Calculations on the etch step (*NH)2(*O)Si(OH) + HF(g) + NH3(g) → (*NH)(*O)SiF(OH) + *NH2 + NH3(g) (HF breaking the Si-N back bond, with NH3 as the proton's relay) on amorphous Si₂N₂O terminated with 1.7 NH₂, 3.4 OH and 3.4 NH groups per nm² (attack on the 1.73 Å bond of the Si with pre-reaction bonds to O (1.62, 1.66 Å) and N (1.70, 1.73 Å), in a cell of 1.18 nm²) with transition-state theory on r2SCAN+rVV10 (remark: this method missed its lab check on barriers; a higher saddle may lie on the way; a proton is already shared or passed in the adsorbed state; its edge-sharing tetrahedra may be unusually reactive; one patch of a glass that a learned potential made; one site of one small amorphous model; the surface is metastable, as it has a lower form) yield a log₁₀[k(25 °C)/s⁻¹] for reaction from the adsorbed complex of -7.6, a log₁₀[k(250 °C)/s⁻¹] for reaction from the adsorbed complex of 1.2 and a log₁₀[k(600 °C)/s⁻¹] for reaction from the adsorbed complex of 5.9.
Calculations on the reaction O-Sn(iPr)(NMe2)2* + H2O → O-Sn(iPr)(NMe2)(OH)* + HNMe2 (co-reactant's ligand exchange; following O-H* + Sn(iPr)(NMe2)3 → O-Sn(iPr)(NMe2)2* + HNMe2; the grafted Sn is bonded to one O and one OH of the surface) on hydroxylated wurtzite ZnO(0001) (5.6 bridging OH nm⁻²) (in-plane supercell area 1.08 nm²) with transition-state theory on RPBE//r2SCAN+rVV10 (remark: r2SCAN+rVV10 missed its lab check on barriers; a higher saddle may lie on the way; a lower path may exist; the barrier may be largely the molecule's release from another site; the polar slab has an unscreened field) yield a lg(k/s⁻¹), adsorbed state → TS, at 400 °C of 9.2.
Calculations on the reaction O-H* + O-Ti(OiPr)3* → (O)2Ti(OiPr)2* + iPrOH (later ligand exchange; following O-H* + Ti(OiPr)4 → O-Ti(OiPr)3* + iPrOH; the grafted Ti is bonded to two O and one OH of the surface) on OH-covered a-Ta₂O₅ with 4.7 OH nm⁻² (in-plane supercell area 1.27 nm²) with transition-state theory on rev-vdW-DF2//r2SCAN+rVV10 (remark: r2SCAN+rVV10 missed its lab check on barriers; one patch of a glass that a learned potential made; the products lie above the transition state) yield a log10(k/s⁻¹) from the start of the reaction path at 100 °C of 11.6, a log10(k/s⁻¹) from the start of the reaction path at 200 °C of 11.8, a log10(k/s⁻¹) from the start of the reaction path at 300 °C of 11.9 and a log10(k/s⁻¹) from the start of the reaction path at 400 °C of 12.0.
Calculations on the reaction O-H* + SiHMe3 → O-SiMe3* + H2 (first ligand exchange) on α-cristobalite SiO₂(101) at a hydroxyl coverage of 4.9 nm⁻² (one OH per silanol Si) (A_cell = 1.63 nm²) with transition-state theory on HSE06-D3(BJ)//r2SCAN+rVV10 with a CCSD(T) cluster correction (remark: r2SCAN+rVV10 missed its lab check on barriers) yield a log10(k_f/s⁻¹) at 300 °C starting from the adsorbed pre-reaction complex of -3.3 and a log10(k_f/s⁻¹) at 400 °C starting from the adsorbed pre-reaction complex of -1.1.